Computed values

BaCa2Pb3S6 [C2/m] | r²SCAN | static relative permittivity: 34
LiLa2AuO2Se2 [#115] | LDA (remark: doubtful) | static relative permittivity: 20
CuInSiS4 [#82], (001) biaxial strain, ε = +0.5% | r²SCAN | static relative permittivity: 9
LiCaP [#129] | PBEsol (remark: doubtful) | static relative permittivity: 18
Sr2AsCl [#166], (0001) biaxial strain, ε = +2% | PBEsol | static relative permittivity: 16
LiAg2NbS4 [#111] | PBEsol | static relative permittivity: 5
Cs2TeCl4IBr [#107] | r2SCAN+D3(BJ)-ATM | static relative permittivity: 8
CaSnF6 [#225] | PBEsol | static relative permittivity: 5